Simulation summary

* FeGaGe (F-43m): r2SCAN (remark: without LO-TO splitting) highest zone-center phonon 216 cm⁻¹
* EuMn2P2 (P-3m1): PBEsol (remark: without LO-TO splitting) highest zone-center phonon 399 cm⁻¹